First-principles data

- hR24-WB3, substitutional P impurity at the B site (P_B), 1 out of 24: HSE06 electronic density of states near the Fermi level (within about 0.4 eV) 0.117 states/eV per atom
- alpha-TiAu, substitutional Ag impurity at the Au site (Ag_Au), 25% Ag substitution: r²SCAN lattice parameter along the a axis 3.304 angstrom, unit cell dimension c 6.159 angstrom, doped-site bond distance d_avg, averaged over the 14 nearest neighbours 2.992 angstrom, lattice volume change on a per-atom basis -0.097 %